Computed values

WMoGe [R3m] / DFT (PBEsol) (remark: without LO-TO splitting) / top zone-centre optical mode: 243 cm-1
ordered Zr0.5Ti0.5NbN2 [I-4m2] / PET-MAD-S 1.6 (machine-learned potential) (remark: without LO-TO splitting) / top zone-centre optical mode: 554 cm-1
NaCl-type ScAs, under biaxial strain of +2.4% in the (001) plane / DFT (r2SCAN) (remark: without LO-TO splitting) / top zone-centre optical mode: 245 cm-1
HfWAlC [P-6m2] / DFT (PBEsol) (remark: without LO-TO splitting) / top zone-centre optical mode: 673 cm-1
ordered Al0.25Sc0.25In0.5N [I-4m2] / PET-OMat-S (machine-learned potential) (remark: without LO-TO splitting) / top zone-centre optical mode: 543 cm-1
Heusler ScPd2Sn / PET-OMAD-S (machine-learned potential) (remark: without LO-TO splitting) / top zone-centre optical mode: 210 cm-1
GaBP2 [P-4m2], under 1.5 GPa pressure / DFT (PBEsol) (remark: without LO-TO splitting) / top zone-centre optical mode: 683 cm-1
matlockite (PbFCl) / DFT (PBEsol) (remark: without LO-TO splitting) / top zone-centre optical mode: 288 cm-1